InB4P2Sb3 in R3m, at 4 GPa by TPSS → density of states within about 0.2 eV of the Fermi level 0.098 states/eV per atom
L12 HfPt3 by optB88-vdW → density of states within about 0.2 eV of the Fermi level 0.082 states/eV per atom
Ti4IrAg in P4/mmm, at 4 GPa by HSE (remark: without LO-TO splitting) → top optical phonon 378 cm⁻¹
Cr2NiPt5 in I4/mmm by MACE-MPA-0 (machine-learned potential) → energy of formation -0.23 eV per atom